Simulation summary

r2SCAN+rVV10 run on fluorinated (-111) surface of monoclinic HfO2 with 18.3 F atoms per nm², surface Hf atom (bonded to 4 F and 4 O; 2.2 Å below the adsorbate-free surface's top heavy atom; one of 2 alike) beside intact adsorbed pyridine, at a coverage of 0.76/nm² (remark: the surface is metastable, as it has a lower form; a bond of the surface opens) finished: d_min(Hf–F) = 1.89 Å, longest Hf-F bond distance = 2.25 Å, d_min(Hf–O) = 2.10 Å, longest Hf-O bond distance = 2.41 Å
r2SCAN+rVV10 run on clean Mo(110), Hf atom (bonded to 4 F, and to Mo of the surface) of intact adsorbed HfF4, at a coverage of 0.89/nm² finished: d_min(Hf–F) = 1.90 Å, longest Hf-F bond distance = 2.04 Å, adsorbate–surface Hf–Mo bond length = 2.80 Å, height along the surface normal, measured from the adsorbate-free slab's topmost heavy atom = 2.4 Å